Simulation summary

Formula & Symmetry & System & Functional & Remark & Result \\
\hline
hexagonal lanthana & P-3m1 & As_O defect (6-fold site), 1 of 18 replaced & PBE+D3 & doubtful: it includes the strain energy of another functional's geometry & substitution energy 6.02 eV \\
wurtzite SiGe & P63mc & (11-20) surface, 11.9 Å film, hydrogen-capped & r2SCAN & - & surface energy referenced to the bulk and molecular H2 0.247 J/m2 \\
TaTiAl8 & P2/m & Pb_Al defect (site 1 of 4), 1 of 32 replaced & r2SCAN+SOC & doubtful: it includes the strain energy of another functional's geometry & substitution energy 1.57 eV \\
CaBiS2F & P4/nmm & two-dimensional (2D) nanosheet, layer count 1 & PBE+D3(BJ) & - & E_vac − E_VBM 4.94 eV \\